Simulation summary

Within PBEsol on HSE06 geometries, mercury on the silicon site in β-Si3N4 (charge -1, spin 1/2, about Cs symmetry, nucleus: Si with 4 N at 1.69 to 1.73 Å, 1.69 Å from the atom with the most spin) is found to have a ∫(ρ↑ − ρ↓) dV over the atom's Voronoi cell of 0.007 electrons.
A neutral Ga atom on Si's site in bromine-passivated silicon (001) surface with 2×1 periodicity (2.36 nm² surface cell) was studied in rev-vdW-DF2//r²SCAN+rVV10 (remark: r2SCAN+rVV10 missed its lab check), where its ΔE(9→top), negative when favorable equals -0.24 eV, its second-layer (first subsurface layer) segregation energy, referenced to the ninth layer, negative if favourable equals -0.04 eV, its E_seg, 9th → 3rd layer, between dimer rows (negative if favorable) equals -0.16 eV, its segregation energy from the ninth to the third atomic layer (under a dimer row), negative if favourable equals 0.09 eV, its ΔE_seg (L9 → L4, trough site between dimer rows), <0 favourable equals -0.11 eV and its ΔE(9→4) under a dimer row, negative when favorable equals 0.08 eV.
The ligand transfer F* + NbCl5 → Cl* + NbFCl4, which hands Cl to a top Zn atom (originally bonded to 5 F) on (110) ZnF2 surface (1.65 nm² surface cell) was studied in RPBE//r²SCAN+rVV10 (remark: not checked against measurements), where its initial-state adsorption energy E_ads (negative values indicate binding) equals 0.03 eV, its reaction energy before product desorption, relative to the separated reactants equals 0.12 eV and its energy change of reaction at infinite separation of reactants and products, using the lowest-energy form of the surface found equals -0.35 eV.
An In atom (with a share of the trapped electrons; neighbours O at 2.12, 2.20, 2.28 and 2.36 Å; nearest metal In at 3.16 Å; 1.87 Å from the defect) at an O vacancy holding one H (charge -1; as H on metal; the missing O was bonded to 4 In; nearest metals In at 1.9 Å, In at 1.9 Å, In at 2.2 Å, In at 2.7 Å and In at 3.9 Å) in amorphous In-Ga-Zn oxide (In:Ga:Zn = 4:1:1) was studied in DFT (r2SCAN) (remark: not checked against measurements; a learned potential made the glass; it may ionize in a larger cell; metals trap two of the electrons, and in HSE06 such forms are almost never as stable as charge +1; without the cell's charged background, about 0.2 eV higher per unit of positive charge; with the core hole its sign may differ), where its initial-state indium 1s core-electron binding energy minus its mean value in the film without defects equals 0.15 eV and its initial-state contribution to the In 1s binding energy shift, referenced to the same atom with no defect present equals -0.08 eV.